compound, symmetry, functional, remark, result
alpha-Cu₃V₂O₈, "P-1, #2", r²SCAN+U, -, G 34 GPa; elastic modulus (E) 86 GPa
rhombohedral K₄CdP₂, "R-3m, #166", "the RPA on a reaction (on r²SCAN's orbitals, with some energies from r²SCAN)", with the correction of another form of a product, RPA-calculated energy liberated on incorporation of O₂ 8.77 eV per molecule